Formula; System; Functional; W···H separation in the bond undergoing cleavage [angstrom]; W–H Mayer BO (bond being broken); H···S separation in the bond undergoing cleavage [angstrom]; H–S Mayer BO (bond being broken); r_W–S (forming bond) [angstrom]; Mayer bond order (MBO) of the W–S bond being formed
transition state of the gas-phase protolysis WH2Cp2 + CH3SH → WH(CH3S)Cp2 + H2; on the singlet potential energy surface; ωB97X-D3(BJ); 2.28; 0.17; 2.19; 0.05; 3.24; 0.48